Simulation summary

Calculations on Co3La4O10 (Fmm2, orthorhombic) with r2SCAN+U yield a shortest Co–O bond length of 1.89 Å and a shortest La–O bond length of 2.37 Å.